Compound, System, Method, Remark, Result
clean AlN(10-10) surface, "Cl atom (bonded to Mo, and to Al of the surface) of intact adsorbed MoO2Cl2, coverage = 1.08/nm2", r2SCAN ΔSCF on r2SCAN+rVV10 geometries, "not checked against measurements; partly dissociated, with a bond stretched by over 18%; at best metastable, as a reacted form is lower", ΔBE(Cl 2p3/2) vs. Cl bonded to Mo in MoO2Cl2(g) -2.34 eV; Cl 2p3/2 initial-state shift vs. Mo-bound Cl in MoO2Cl2(g) -1.22 eV; core-hole screening part of the Cl 2p3/2 CLS relative to Cl bonded to Mo in an isolated MoO2Cl2 molecule -1.12 eV
the aqueous reaction CH3C(O)OOH + SiH(OH)(NH2)(SiH3) → CH3COOH + Si(OH)2(NH2)(SiH3), "undissociated molecules at 1 mol/L in pure water, no explicit solvent", DLPNO-CCSD(T)/CBS//B3LYP-D4 plus ωB97M-V/SMD solvation, checked against only a few measurements, reaction Gibbs energy ΔrG at 25 °C -455.9 kJ mol⁻¹
reaction of [Fe(C3H4N2)(H2O)5]³⁺ with C3H4N2 in water to yield [Fe(C3H4N2)2(H2O)4]³⁺ and H2O, "ligand, in any protonation state: imidazole", ωB97M-V/C-PCM//B3LYP-D4 with no outer waters, the same calculation in ωB97M-V/SMD missed its lab check, log K for binding at 25 °C 9.1
gaseous Re(O)Me, name: methyloxorhenium, CCSD(T)//ωB97X-D3(BJ), not checked against measurements; a ground state's spin is unsure, adiabatic ionisation energy 8.35 eV; adiabatic EA 1.08 eV; vertical detachment energy of the anion 1.22 eV
"SiH4 adsorbed on chlorinated α-Al2O3(0001), with 5.1 terminal Cl and 5.1 bridging OH per nm²", "molecular adsorbate, areal density 0.73 nm⁻²", rev-vdW-DF2//r2SCAN+rVV10, not checked against measurements, "energy of adsorption, negative when adsorption is favorable -0.16 eV"
m-hafnium dioxide, "complex of a vacancy on the O sublattice and La incorporated on the Hf sublattice, charge +2, spin 1/2, on the O site with 3 Hf at a mean 2.08 Å, about C1 symmetry, nucleus: O with 3 Hf at 2.04 to 2.14 Å, 2.77 Å from the atom with the most spin", DFT-HSE06, -, ¹⁷O principal hyperfine coupling constant (smallest in magnitude) 0.16 MHz; oxygen-17 hyperfine interaction tensor eigenvalue with the middle absolute value 0.40 MHz; largest-magnitude principal value of the ¹⁷O hyperfine tensor -19.6 MHz; core correction A1c to the ¹⁷O Fermi-contact hyperfine coupling 5.48 MHz
"SiO2 (amorphous, Si-CH3 coverage 4.1 nm⁻²)", "surface O atom (bonded to Si, and to Si of the adsorbate; 2.3 Å below the adsorbate-free surface's top heavy atom) beside reacted SiCl4 (split into Cl3Si (on O) and Cl (on Si)), coverage = 0.69/nm2", r2SCAN ΔSCF on r2SCAN+rVV10 geometries, "its lab check passed, but had no case like this; one small patch, and a learned potential made the glass; other products may be lower", "O 1s binding energy (referenced to the vacuum level of the adsorbate-free surface, calibrated to one measured line) 537.62 eV; O 1s BE shift from the substrate signal 0.29 eV; initial-state term of ΔEB(O 1s) relative to the substrate line 0.34 eV; final-state (screening) contribution to the O 1s binding energy shift from the substrate line -0.05 eV"
amorphous indium gallium oxide with an atomic In:Ga ratio of 2:1, "Ga atom (bonded to 4 O; 2.69 Å from the defect) at interstitial H (charge -1; as H on metal; nearest metals In at 1.9 Å, In at 2.0 Å, In at 2.4 Å, Ga at 2.7 Å and Ga at 3.2 Å)", HSE06 on r2SCAN geometries, such values missed their lab check; a learned potential made the glass; usually not the lowest form at this charge, ⁷¹Ga QCC (C_Q) 22.2 MHz
N on O's site in amorphous In-Ga-Zn oxide (In:Ga:Zn = 2:1:3), "at an O site originally bonded to Ga at 1.86 Å, Zn at 1.95 Å, Ga at 1.95 Å, Fermi level at the conduction band minimum, against ½N2 and ½O2", HSE06 (relaxed in HSE06), "a learned potential made the glass; not checked against measurements, and a related check on crystals missed; one site in one model; the glass itself moved as HSE06 relaxed it", defect formation energy E^f[X^q] for q = +1 5.04 eV; defect formation energy E^f[X^q] for q = -1 3.56 eV
a-InGaZnO (In:Ga:Zn = 1:2:1), "O atom (neighbours Ga at 1.83 Å (which has 4 O), Ga at 1.91 Å (3 O), Ga at 1.92 Å (4 O); 2.87 Å from the defect) at an O vacancy (charge +1; the missing O was bonded to 2 Ga and 1 Zn; nearest metals Ga at 1.6 Å, Zn at 2.6 Å, Ga at 2.7 Å, Ga at 2.9 Å and Ga at 3.1 Å)", DFT-r2SCAN, a learned potential made the glass; this form is never the stable one in HSE06, s-like net spin within the atom's PAW radius 0.009 electrons; α minus β p-electron population in the atom's PAW sphere 0.046 electrons
"clean C(100)-(2×1) surface of diamond, with symmetric dimers, after uptake of 19.8 H atoms/nm²", 1.01 nm² supercell, r2SCAN+rVV10, "a rebuilt layer, which a real surface needn't reach; r2SCAN+rVV10's magnetism here may be an artefact; this method missed its lab check on level shifts", surface-modification-induced change in vacuum level relative to the electrostatic potential at the slab center -2.75 eV
Si3N4 on GaN(1-100), Ga atom (bonded to 4 N at 1.94 to 1.96 Å; 6.3 Å into the GaN from the interface) in a stack, PBEsol ΔSCF on HSE06 geometries, atoms' shifts narrowly missed their lab check; one small model of the interface, Ga 2p binding energy shift relative to the average inside the GaN layer -0.01 eV; initial-state contribution to the Ga 2p core-level shift relative to the mean line inside the GaN -0.01 eV; Ga 2p binding-energy shift due to final-state effects (reference: average line inside the GaN) 0.00 eV